{"compound": "NH2- and NH-terminated a-Si3N4 (rearranged structure)", "system": "one impact of a neutral 25 eV Cl atom, θ = 0° from the surface normal, impact parameter b = 1.12 Å (N, depth 4.2 Å) and 0.41 Å (Si, depth 5.2 Å), T_slab = 0 K, depth = 0 at the topmost host atom, negative above", "method": "r2SCAN molecular dynamics", "remark": "one trajectory, not a mean; a learned potential made the glass", "distance from the projectile to the nearest atom at 0.8 fs [Å]": 2.97, "distance from the projectile to the nearest atom at 6.1 fs [Å]": 2.53, "distance from the projectile to the nearest atom at 11.4 fs [Å]": 2.17, "distance from the projectile to the nearest atom at 16.8 fs [Å]": 2.02, "distance from the projectile to the nearest atom at 22.1 fs [Å]": 2.15, "distance from the projectile to the nearest atom at 27.5 fs [Å]": 2.36}